r2SCAN run on B0.938Fe0.062As (#216), randomly mixed alloy finished: formation energy = 0.0 eV per atom
r2SCAN run on cristobalite-type BPO4 (I-4) finished: formation energy = -2.5 eV per atom
r2SCAN run on LuV0.5P0.5O4 (#141), randomly mixed alloy finished: formation energy = -3.3 eV per atom
r2SCAN run on Ag0.367Cu0.633GaO2 (#166), randomly mixed alloy finished: formation energy = -1.5 eV per atom
r2SCAN run on GdCu2O4 (C2/c) finished: formation energy = -1.9 eV per atom
r²SCAN+rVV10 run on Cu2GeTe0.733Se2.267 (#44), randomly mixed alloy finished: formation energy = -0.2 eV per atom
r2SCAN run on Ge2TeS (#11) finished: formation energy = -0.1 eV per atom
r2SCAN run on LiNb0.375Ta0.625O3 (R3c), random alloy finished: formation energy = -2.9 eV per atom
r2SCAN run on Zr5ZnSn1.5Sb1.5 (#193), randomly mixed alloy finished: formation energy = -0.7 eV per atom
r²SCAN+U run on Sr1.333Ba0.667Ti6O13 (#12), randomly mixed alloy finished: formation energy = -3.3 eV per atom
r2SCAN run on Y0.1In0.9TaO4 (#13), randomly mixed alloy finished: formation energy = -2.7 eV per atom
r²SCAN+rVV10 run on CuSe2Cl (#14) finished: formation energy = -0.4 eV per atom
r2SCAN run on IrAs2.25Sb0.75 (#204), randomly mixed alloy finished: formation energy = -0.4 eV per atom
r2SCAN run on Mg2.25Sn0.75N2 (#206), randomly mixed alloy (remark: The cell didn't keep the structure that is given, since its atoms moved up to 1.9 Å from their sites and it was strained by 6%, so its values are those of a distorted form) finished: formation energy = -0.5 eV per atom
r2SCAN run on Ta1.25V3.75Ge3 (#140), randomly mixed alloy finished: formation energy = -0.4 eV per atom
r2SCAN run on Ti0.25Sc0.75B2 (#191), randomly mixed alloy finished: formation energy = -0.9 eV per atom
r2SCAN run on CuV4O11 (Cm) finished: formation energy = -2.2 eV per atom
r²SCAN+rVV10 run on BiSbAs (C2/m) finished: formation energy = 0.0 eV per atom
r2SCAN run on Ba3NiIr2O9 (P63/mmc) finished: formation energy = -1.9 eV per atom
r2SCAN run on Cu2GaAl3 (#115) finished: formation energy = -0.2 eV per atom
r2SCAN run on InAlN2 (Pna21) finished: formation energy = -0.9 eV per atom
r2SCAN run on NaCl-type ErP finished: formation energy = -1.9 eV per atom
r2SCAN run on CaCu3Ir4O12 (#204) finished: formation energy = -1.1 eV per atom
r2SCAN run on Sc2.25Zr0.75Fe2Si3 (#63), randomly mixed alloy finished: formation energy = -0.7 eV per atom
r2SCAN run on YbCu4Cd (F-43m) finished: formation energy = -0.2 eV per atom
r2SCAN run on (Ba0.9Sr0.1)2CuO3 (#71), randomly mixed alloy finished: formation energy = -2.2 eV per atom
r²SCAN+U run on Y2Mo1.5Mn0.5O7 (Fd-3m), random alloy finished: formation energy = -3.0 eV per atom
r²SCAN+rVV10 run on HgMgTe (Hg fraction 0.371) (#216), randomly mixed alloy finished: formation energy = -0.7 eV per atom
r2SCAN run on TiPt0.75Ir2.25 (#221), randomly mixed alloy finished: formation energy = -0.8 eV per atom
r²SCAN+rVV10 run on Mo0.75Mn0.25Te2 (#194), randomly mixed alloy finished: formation energy = -0.2 eV per atom
r²SCAN+rVV10 run on Pt0.952W0.048Se2 (P-3m1), random alloy finished: formation energy = -0.4 eV per atom
r2SCAN run on MgSi0.125Ge0.875P2 (I-42d), random alloy finished: formation energy = -0.4 eV per atom